Calculated properties

## Fe<sub>2</sub>C<sub>2</sub>N<sub>3</sub>H<sub>3</sub>F<sub>5</sub> in #15
DFT (r2SCAN) results
volume: 11 Å^3/atom